DFT results

* (100)-oriented Cs2SbOF5 surface (I4mm), 12.6 Å film: PBEsol ionisation energy 6.1 eV
* B7N4P3 (Cm), free-standing 2D crystal, 1 layer: rVV10 ionisation energy 4.4 eV
* (100)-oriented BeCdSe2 surface (Pna2_1), 10.1 Å film: HSE06 ionisation energy 6.4 eV
* (11-20)-oriented Al5PAsSb3 surface (R3m), 4.2 Å film: HSE06 ionisation energy 5.9 eV